DFT results

CoNiPdSn₄ (P1)
functional: MACE-MPA-0 (machine-learned potential)
excess enthalpy over a mechanical mixture of C2/m PdNi₂Sn₄ and C2/m PdCo₂Sn₄: -1.952 meV/atom